Computed values

CdZn4Se5 (#119), (100) in-plane biaxial strain of -2% by PBEsol => V/N 23.0 Å³ per atom
LiPtCd2 (#225), in the LiPtIn2 lattice by PBE => lowest Γ-point phonon frequency excluding acoustic modes (imaginary reported as negative) 105.6 1/cm
Fe5Pt3Ni4 (#6), (001) in-plane biaxial strain of +1.2% by EAM (force field) => V/N 11.8 Å³ per atom
InTe, two-dimensional (2D) nanosheet, under an in-plane biaxial strain of -1% by PBE => valence band maximum below the vacuum level 5.46 eV